First-principles data

When Zn2SeTe (space group P3m1) is calculated with DFT-PBEsol, the hole mass (harmonic mean over directions) is 0.204 m_e, the shear modulus (Hill average) is 25.11 GPa, the Young's modulus (Hill average) is 65.56 GPa, the elastic constant C11 is 91.15 GPa and the elastic constant C12 is 41.58 GPa.

When Cl substituting for Se in MgPbSSe (space group R3m) (25% Cl) is calculated with DFT (LDA) (remark: doubtful), the net spin moment of the cell is 0.000 μB and the largest spin moment on one atom is 0.000 μB.

When Ta substituting for W (site 2 of 2) in MgZnW2O8 (space group P2) (1 in 4) is calculated with LAK, the net spin moment of the cell is 1 μB and the largest spin moment on one atom is 0.126 μB.

When a substitutional Zn impurity at the In site (site 2 of 4) in Ga4In4SSe7 (space group P3m1) (25% Zn doping) is calculated with hybrid DFT (HSE06) (remark: doubtful), the net spin moment of the cell is 0.125 μB and the largest spin moment on one atom is 0.086 μB.

We ran WC on Li4Mn3FeAs4O16 (space group Pm) (remark: not the ground state) and found that its largest spin moment on one atom is 4.389 μB.

When the (11-20) AlIn2As2Sb surface (space group P3m1) (8.6 Å thin film) is calculated with hybrid DFT (HSE06), the ionization potential is 5.3 eV.

When Pb substituting for Ga (next to 3 P and 1 Sb) in Ga2PSb (space group P3m1) (1 in 18) is calculated with PET-OMat-S (machine-learned potential), the substitution energy is 1.1 eV.

When the (1 1 0) Rh2LiAs surface (space group Fm-3m) (10.3 Å thin film) is calculated with DFT (r2SCAN), the work function is 4.0 eV.